Computed values

According to PBE, Ga incorporated on the Si sublattice (next to 4 Ge, 3 Nb, 1 Si and 2 W) in GeNbSi3W in Pm, No. 6 (sublattice concentration 1/12) has a density of electronic states g(E) within roughly 0.4 eV on either side of the Fermi level of 0.281 states/eV per atom.